Simulation summary

Ba5Rh5Ga (Amm2) | DFT (r2SCAN) | volume per atom 28.9 Å³/atom